First-principles data

Crystal	System	Theory	Remark	Surface-normal component of the infrared intensity per cell [km/mol]
α-cristobalite SiO2(101) with 4.9 single silanols per nm²	band of the antisymmetric C-H stretch of CH3 bonded to N (the lower in wavenumber of 2 such; one mode per cell) at the reacting site after the step O-HfCl3* + MeNH2 → O-HfCl2(NHMe)* + HCl (earlier: HfCl4 binds at O-H and loses Cl as HCl), 1.6 nm² cell	rev-vdW-DF2	not checked against measurements; the product may have lower forms	1.3